Computed values

Within revPBE, rock-salt SiC in Fm-3m (remark: doubtful: it includes the strain energy of another functional's geometry) is found to have an energy relative to the R3m phase of 757.3 meV per atom.